Simulation summary

* interstitial Ca atom in amorphous hydrogenated silicon nitride, a-SiN:H, containing 20 at.% H, charge state q = 0, lowest-energy site per supercell, averaged over supercells: DD-PBE0 on r2SCAN geometries (remark: not checked against measurements; the glass is a bond-switching model; the guest binds to a flaw of the glass in some cells) solution energy with a gas-phase Ca atom as reference -3.80 eV
* Si–C bond cleavage by HF in the low-k organosilicate cluster model Si(OSiH3)(OH)2-CH3 in aqueous solution, extra explicit waters: 3, etchant: 1 M, mechanism: associative, path: alternative to the lowest found: DLPNO-CCSD(T)/CBS//B3LYP-D4 plus ωB97M-V/SMD solvation (remark: this method missed its lab check) maximum Gibbs energy rise from the reactants or any minimum to a later transition state at 25 °C 175.5 kJ mol⁻¹
* ZnO(10-10) (wurtzite, clean surface), Hf atom (in C9H24HfN3; bonded to 3 N, and to 2 O of the surface) of the adsorbed product of the step Hf(NEtMe)4 → Hf(NEtMe)3* + NEtMe*, θ = 0.75 nm⁻²: HSE06 ΔSCF on r2SCAN+rVV10 geometries (remark: its lab check passed, but had no case like this; its calibration, in a metal, may not carry over; the product may have lower forms; less sure for a transition metal in a compound) EB(Hf 4f7/2) (adsorbate-free surface E_vac = 0, calibrated to one experimental line) 21.20 eV
* dissociative electron ionisation of an isolated TiOBr2 molecule into TiBr2⁺, atomic oxygen and 2 outgoing electrons: ωB97M-V//ωB97X-D3(BJ) (remark: not checked against measurements; unsure, as CCSD(T) disagrees) Eth (thermochemical, 0 K) 14.33 eV
* 4H-SiC [P63mc], O on C's site next to interstitial O, 4H polytype, charge 0, C1 but nearly Cs symmetry, local vibrational mode: the 3rd highest of 3, mostly of atoms other than the defect's O and O, in a phonon gap: r2SCAN fraction of the mode's kinetic energy on a Si atom 1.61 Å from the defect's O atom (larger fraction of 2 such atoms) 0.14, fraction of the mode's kinetic energy on a Si atom 1.62 Å from the defect's O atom (larger fraction of 2 such atoms) 0.13, mode KE fraction on one Si at 1.61 Å from defect O (lower of 2 values) 0.10, mode KE fraction on one Si at 1.62 Å from defect O (lower of 2 values) 0.09
* Sn(NMe2)4 adsorbed on bare Ru(0001), coverage 0.99 × 10¹⁴ cm⁻², molecular state: r2SCAN+rVV10 (remark: partly dissociated, with a bond stretched by over 18%; at best metastable, as a reacted form is lower in r2SCAN+rVV10) E_def,surf 0.12 eV, adsorbate strain energy (distortion/interaction analysis) 2.87 eV, interaction energy of the deformed adsorbate and surface -7.32 eV, nonlocal dispersion component of E_ads -1.45 eV
* interstitial H in amorphous In-Ga-Zn oxide (In:Ga:Zn = 2:1:3), charge -1, with H bonded to Zn at 1.67 Å, Ga at 1.81 Å, and 2.37 Å from the nearest O: r2SCAN (remark: a learned potential made the glass; this method's wavenumbers just missed their lab check) ω_max of H (harmonic) 1622 cm^-1, QB(H) -0.49 e
* amorphous organosilicate dielectric (SiCOH) averaging 0.33 methyl groups per silicon atom (simulated as Si30C10O55H30), one Kr atom: r2SCAN+rVV10 (remark: not checked against measurements; the glass is a bond-switching model) gas permeation barrier, taken as the maximum insertion energy along the easiest path through the glass with respect to the free gas (median of 5 supercells) 0.63 eV, ZPE-corrected permeation barrier (highest point on the lowest-barrier path through the glass, relative to the free gas, median of 5 cells) 0.65 eV, median diffusion barrier over 5 cells (highest point on the lowest-barrier path through the glass, relative to the lowest-energy site) 0.94 eV, ZPVE-corrected diffusion energy barrier (top of the easiest percolation path through the glass, lowest-energy site taken as zero, median over 5 cells) 0.95 eV
* Cl→Ni substitution (Cl in place of Ni) at the Σ3 (112)[1-10] symmetric tilt GB in CsCl-structure NiAl, substitutional at the most compressed Ni site, one solute per 0.80 nm²: r2SCAN (remark: not checked against measurements) segregation energy from substitutional solution in the NiAl bulk (negative when the solute is bound) 0.35 eV
* fragmentation of gas-phase GeH(OH)⁺ to OH⁺ and neutral GeH: ωB97M-V//ωB97X-D3(BJ) (remark: not checked against measurements) ΔE_diss(0 K) 8.21 eV
* Si (silicon), Mn interstitial defect (Mn_{i}), charge +1, spin 2, about C3v symmetry, nucleus: Si with 4 Si at 2.35 to 2.36 Å, 4.53 Å from the atom with the most spin, mean of 6 alike: PBEsol on HSE06 geometries spin-up minus spin-down electron count in the atom's Voronoi cell 0.005 electrons
* (-111)-oriented monoclinic HfO2 after surface hydroxylation (2.3 × 10¹⁴ terminal and 2.3 × 10¹⁴ bridging OH groups/cm²), F atom (bonded to Xe) of intact adsorbed XeF2, θ = 0.76 nm⁻²: r2SCAN on r2SCAN+rVV10 geometries (remark: at best metastable, as a reacted form is lower) Q_Bader of F (ground state) -0.56 e
* MoSi2 (molybdenum disilicide) [I4/mmm, No. 139], Mg at the Si position (MgSi): RPBE + defect scattering theory (remark: not checked against measurements; only the initial slope, as a whole at.% may add far less; may not be converged with the cell's size) direction-averaged residual resistivity per atomic percent in the dilute limit 48.2 μΩ cm per at.%
* pristine Mo(110), surface Mo atom (bonded to H and 10 Mo, and to 2 C of the adsorbate; 0.1 Å above the adsorbate-free surface's top heavy atom) beside the adsorbed product of the step Et* → CH2=CH2* + H* (earlier: Et is adsorbed alone), θ = 0.89 nm⁻²: PBEsol ΔSCF on r2SCAN+rVV10 geometries (remark: the product may have lower forms) Fermi-referenced Mo 3d5/2 XPS binding energy calibrated to a single measured peak 227.86 eV, XPS chemical shift of Mo 3d5/2 from the substrate component -0.04 eV
* amorphous In-Ga-Zn-O (In:Ga:Zn = 1:3:2), Ga atom (bonded to 4 O; to 5 O without the defect; 3.94 Å from the defect) at interstitial H (charge -1; as a hydroxyl; nearest metals Ga at 2.3 Å, Zn at 2.5 Å, Ga at 2.8 Å, Zn at 2.8 Å and Ga at 2.9 Å): HSE06 on r2SCAN geometries (remark: such values missed their lab check; a learned potential made the glass; metals trap two of the electrons, and in HSE06 such forms are almost never as stable as charge +1) ⁷¹Ga quadrupolar coupling constant C_Q -28.1 MHz
* gas-phase dissociative ionization e⁻ + Me2S → SMe + CH3⁺ + 2 e⁻, parent molecule: dimethyl sulfide: r2SCAN-D4//ωB97X-D3(BJ) (remark: not checked against measurements) Eth (thermochemical, 0 K) 13.00 eV
* Al-terminated θ-CuAl2(110) roughened by 0.75 monolayer of its own atoms on random lattice sites, mean of 2 samples, cut with its top layer 1.35 Å above the next (Al) layer, termination variant 1, 163 Å² surface cell: r2SCAN (remark: not checked against measurements) share of surface-reflected electrons that conserve k∥ 0.30, interband share of electron reflection 0.48
* H_i in the interfacial region of Si3N4 on Si(001), 8.5 Å into the Si from interface 1, bonded to 2 Si at charge +1, bonded to 1 Si at charge -1: HSE06 (remark: one site in one model) net spin magnetic moment in charge state +1 0.00 Bohr magnetons, nearest-neighbor distance of the H atom, to Si, charge state +1 1.607 Å, IAO atomic charge of H for the defect in charge state +1 -0.12 e
* interstitial O in amorphous Ga-Zn oxide (Ga:Zn = 1:5), at a site where it rests at charge 0 as a peroxide ion, with O bonded to Ga at 1.93 Å, Zn at 2.03 Å, Zn at 2.18 Å, and O bonded to Zn at 2.07 Å, Ga at 2.25 Å, Fermi level at the conduction band minimum, against ½O2: HSE06 (remark: a learned potential made the glass; not checked against measurements, and a related check on crystals missed; one site in one model) formation energy in charge state 0 1.13 eV, formation energy in charge state -2 -1.32 eV
* clean Si(001)-2×1, reaction BH3(g) → BH2* + H* (dissociative adsorption; BH2 goes to the Sb atom and H to the Si atom) at the two atoms of one dimer (bare Si and bare Sb), 2.36 nm² cell: transition-state theory on rev-vdW-DF2//r2SCAN+rVV10 (remark: r2SCAN+rVV10 missed its lab check on barriers; a higher saddle may lie on the way; the adsorbed state is at another site) log10 k (s⁻¹) for barrier crossing from the adsorbed state, 400 °C 3.4, log10 k (s⁻¹) for barrier crossing from the adsorbed state, 600 °C 5.8, log10 k (s⁻¹) for barrier crossing from the adsorbed state, 800 °C 7.3, log10 k (s⁻¹) for barrier crossing from the adsorbed state, 1000 °C 8.3
* bare Cu(111) surface, reaction Ru(EtCp)2 → Ru(EtCp)* + EtCp* (Ru(EtCp)2 = bis(ethylcyclopentadienyl)ruthenium) at a full inhibitor layer of trichloro(propyl)silane (bound by Si(nPr)Cl3 → SiC3H7Cl2* + Cl*; 2.0 per nm²), 1.48 nm² slab cell, gas phase at 10 Pa: transition-state theory on optB88-vdW//r2SCAN+rVV10 (remark: not checked against measurements; a surface atom is drawn up, over an unknown barrier; from a constrained structure, not a true saddle; the inhibitors move aside, over an unknown barrier; with estimated vibrations) lg(k/s⁻¹) for the reaction starting from the adsorbed state, 250 °C -7.4
* low-density a-InGaZnO4 (ρ = 4.75 g/cm³), In atom (bonded to 5 O at 2.09 to 2.22 Å) (the higher in coupling of 2 such), quenched, defect-free, sample ID 2: HSE06 on r2SCAN geometries (remark: such values missed their lab check, which had only other elements; a learned potential made the glass) ¹¹⁵In NMR quadrupolar coupling parameter C_Q 185 MHz
* AlLaSi2 [P-3m1, No. 164], structure optimized with r2SCAN: LAK resistivity–mean free path product for transport along a, constant-λ approximation 17.7 ×10⁻¹⁶ Ω m², resistivity–mean free path product for transport along c, constant-λ approximation 134 ×10⁻¹⁶ Ω m², resistivity × mean free path (constant MFP, based on direction-averaged conductivity) 24.9 ×10⁻¹⁶ Ω m²
* surface reaction SiCl3CH3_ads → CH3_ads + SiCl3_ads over Ni(111): r2SCAN+rVV10//rev-vdW-DF2 (remark: the same calculation in rev-vdW-DF2 missed its lab check; the path may rise further; only an estimate, as no saddle converged; further bonds break past the saddle) forward activation barrier from the adsorbed reactant 0.24 eV, ETS − E(gas-phase reactant) -0.38 eV
* SrAg2Ge2 [I4/mmm]: PBEsol (remark: not checked against measurements) specific Sharvin conductance, (001) plane 0.607 ×10¹⁵ S/m², specific Sharvin conductance, (100) plane 0.445 ×10¹⁵ S/m², specific Sharvin conductance, (110) plane 0.449 ×10¹⁵ S/m², specific Sharvin conductance, (101) plane 0.479 ×10¹⁵ S/m², specific Sharvin conductance, (111) plane 0.463 ×10¹⁵ S/m², average Sharvin conductance per unit area over all plane orientations 0.508 ×10¹⁵ S/m²
* HF-dosed m-ZrO2(-111), initially clean, at an uptake of 5.3 HF nm⁻², 1.33 nm² surface cell: rev-vdW-DF2//r2SCAN+rVV10 (remark: a rebuilt layer, which a real surface needn't reach) shift of the vacuum level from the unmodified surface, relative to the potential deep in the slab 0.00 eV
* hydrolytic cleavage of the silicon–carbon bond in Si(CH2SiH3)2(OH)-CH2SiH3 (a molecular model for SiC or SiCO) by H3O⁺ in aqueous acid, dissociative route in 1 M etchant with 3 extra explicit solvent waters: ωB97M-V/SMD//B3LYP-D4 (remark: this method missed its lab check; in ωB97M-V/SMD it lies below a neighboring minimum, so is no barrier from that side; probably too high, as the hydronium must stay beside the bond) Gibbs free energy of TS2 (Si–C bond cleavage with H transfer) relative to the separated reactants at 25 °C 127.9 kJ mol⁻¹, free energy of the third activated complex (H transfer) relative to the sum of the individual reactant free energies at 25 °C 115.8 kJ mol⁻¹
* C [Fd-3m], B on C's site next to interstitial H, charge 0, C1 but nearly Cs symmetry, local vibrational mode: the 2nd highest of 3: HSE06 at r2SCAN's lattice harmonic vibrational wavenumber 2219 cm^-1
* α-cristobalite SiO2(101) with 4.9 single silanols per nm², reaction O-H* + SiMe3(NEt2) → O-SiMe2(NEt2)* + CH4 (first ligand exchange), 1.63 nm² cell: RPBE//r2SCAN+rVV10 (remark: not checked against measurements) adsorption energy before reaction (negative if bound) 0.21 eV, overall reaction energy, from separated reactants to separated products -0.83 eV, reaction energy ΔE, separated reactants → separated products, at the most favorable site found -1.13 eV, reaction energy to the adsorbed product state, referenced to the separated reactants, before desorption -0.71 eV, product desorption energy -0.12 eV
* TiN [Fm-3m], (113) surface, unreconstructed, vicinal to N-ended (111), second lowest-energy edge termination in PBEsol at midway chemical potentials, whose least coordinated atom is Ti with 3 neighbours, with 1.3 fewer N atoms per period than the crystal and its terraces would have: PBEsol (remark: not checked against measurements) vacuum work function 3.37 eV [expt.: TiN (Fm-3m): work function = 4.7 eV]
* the gas-phase dissociative ionization e⁻ + MoCl3(OiPr) → MoCl3⁺ + OiPr + 2 e⁻: r2SCAN-D4//ωB97X-D3(BJ) (remark: not checked against measurements) Eth (thermochemical, 0 K) 12.26 eV
* Ni3Sn [Pmmn], r2SCAN structure, axes a < c < b: r2SCAN resistivity–mean free path product for transport along a, constant-λ approximation 8.76 ×10⁻¹⁶ Ω m², ρ₀λ product along b (constant mean free path approximation) 12.8 ×10⁻¹⁶ Ω m², resistivity–mean free path product for transport along c, constant-λ approximation 9.66 ×10⁻¹⁶ Ω m², resistivity × mean free path (constant MFP, based on direction-averaged conductivity) 10.1 ×10⁻¹⁶ Ω m²